Simulation summary

compound & system & functional & remark & ΔE‡ relative to the adsorbed reactants [eV] & effective barrier (largest energy rise from an earlier to a later state along the pathway, including desorption) [eV] \\
\hline
α-cristobalite SiO2(101) with 4.9 single silanols per nm² & etch step (*NH)SiF(CH3)2 + HF(g) + NH3(g) → *NH2 + NH3(g) + SiF2(CH3)2(g) (HF breaking the last Si-N back bond, with NH3 as the proton's relay), 1.63 nm² cell & HSE06-D3(BJ)//r²SCAN+rVV10 with a ωB97M-V cluster correction & r2SCAN+rVV10 missed its lab check on barriers; a higher saddle may lie on the way; a proton is already shared or passed in the adsorbed state & 0.61 & 0.99 \\